Within PBE, rhombohedral perovskite NbKO₃ (-1.6% [112̄0] uniaxial strain) is found to have a c-axis length of 7.076 angstrom, a mass per unit volume of 4.468 g/cm³, a mean nearest-neighbour (NN) spacing of 2.066 angstrom, a min. O–1NN distance of 1.855 angstrom, a longest O bond length in the first coordination shell of 1.922 angstrom and a mean strain normal to the load axis of 0.725 %. In experiments on unstrained NbKO3 (orthorhombic, Amm2), the density is 4.617 g/cm³.
MgCaF₄ in Cmmm (+2.4% [100] uniaxial strain) was studied in LDA, where its calculated direct gap Eg,dir equals 6.565 eV.